Relaxed structures from a DFT study of the reaction SiH3Cl* → SiH2Cl* + H* on Si-terminated MnP-type RhSi(011) (axes b < a < c) precovered with 8.8 Cl per nm²

They can include metastable forms and reference structures, such as a clean host or a free molecule. Learned potentials proposed many of the starting structures, and made any amorphous part.

A slab (Cl14Rh48Si48), relaxed in rev-vdW-DF2 with the first 48 atoms held:
110
Lattice="13.2151 0 0 -5.5688 11.9845 0 0 0 25" pbc="T T F"
Si 12.645 1.027 6
Si 5.431 1.414 6
Si 7.949 4.023 6
Si 0.735 4.41 6
Si 3.253 7.019 6
Si 9.255 7.406 6
Si -1.443 10.016 6
Si 4.559 10.403 6
Rh 10.353 0.718 6.726
Rh 1.421 2.201 6.726
Rh 5.657 3.714 6.726
Rh 9.94 5.197 6.726
Rh 0.961 6.71 6.726
Rh 5.244 8.194 6.726
Rh -3.735 9.707 6.726
Rh 0.548 11.19 6.726
Rh 3.475 0.243 6.992
Rh 7.711 1.756 6.992
Rh -1.221 3.239 6.992
Rh 3.015 4.752 6.992
Rh 7.298 6.235 6.992
Rh -1.681 7.748 6.992
Rh 2.602 9.231 6.992
Rh 6.838 10.744 6.992
Si 3.701 2.543 7.718
Si 9.702 2.93 7.718
Si -0.995 5.539 7.718
Si 5.006 5.926 7.718
Si 7.524 8.535 7.718
Si 0.31 8.922 7.718
Si 2.828 11.531 7.718
Si -4.386 11.918 7.718
Si 0.161 2.173 8.795
Si 6.162 2.559 8.795
Si 8.68 5.169 8.795
Si 1.466 5.556 8.795
Si 3.984 8.165 8.795
Si -3.23 8.552 8.795
Si -0.712 11.161 8.795
Si 5.289 11.548 8.795
Rh 6.848 0.35 9.521
Rh 11.084 1.863 9.521
Rh 2.152 3.346 9.521
Rh 6.388 4.859 9.521
Rh -2.544 6.343 9.521
Rh 1.692 7.856 9.521
Rh 5.975 9.339 9.521
Rh -3.004 10.852 9.521
Rh 4.239 1.403 9.712
Rh 8.45 2.951 9.734
Rh -0.462 4.404 9.789
Rh 3.753 5.933 9.798
Rh 8.058 7.399 9.785
Rh -0.956 8.911 9.755
Rh 3.364 10.392 9.803
Rh 7.57 11.925 9.792
Si 9.098 0.734 10.482
Si 1.962 1.079 10.465
Si 4.404 3.709 10.508
Si 10.471 4.061 10.509
Si -0.286 6.722 10.507
Si 5.783 7.06 10.523
Si 8.236 9.724 10.514
Si 1.076 10.062 10.513
Si 11.621 0.79 11.604
Si 0.949 3.403 11.596
Si 6.93 3.764 11.644
Si 9.472 6.383 11.592
Si 2.26 6.821 11.609
Si 4.796 9.4 11.615
Si -2.423 9.823 11.646
Si 5.645 0.43 11.696
Rh 3.314 0.158 12.161
Rh 7.695 1.568 12.182
Rh -1.351 3.078 12.293
Rh 2.914 4.582 12.307
Rh 7.176 6.076 12.29
Rh -1.755 7.578 12.266
Rh 6.781 10.57 12.327
Rh 2.491 9.102 12.352
Rh -0.167 10.122 12.438
Rh 0.692 1.15 12.47
Rh 4.981 2.632 12.454
Rh 9.224 4.141 12.486
Rh 0.308 5.62 12.489
Rh 4.535 7.142 12.508
Rh 8.835 8.578 12.454
Rh 4.134 11.603 12.499
Si 2.766 2.198 13.309
Si 5.132 4.92 13.336
Si -1.919 5.226 13.343
Si 0.445 7.955 13.303
Si 6.618 8.233 13.345
Si -4.148 10.964 13.295
Si 1.813 11.353 13.287
Si 9.757 1.952 13.358
Cl -0.476 2.1 14.381
Cl 1.684 4.938 14.393
Cl 8.04 5.101 14.384
Cl -3.002 7.937 14.358
Cl 3.368 8.145 14.422
Cl 5.521 10.976 14.403
Cl 1.452 11.522 15.315
Cl 9.643 1.967 15.417
Cl 2.991 2.07 15.355
Cl 5.043 4.873 15.399
Cl -1.856 5.129 15.404
Cl 0.268 8.079 15.357
Cl 6.689 8.144 15.406
Cl -4.036 10.921 15.354
